{"formula": "BiF₇RbSb", "sg": "Pmn2₁", "xc": "r2SCAN meta-GGA", "remark": "without LO-TO splitting", "highest optical phonon frequency at Γ [cm^-1]": 545}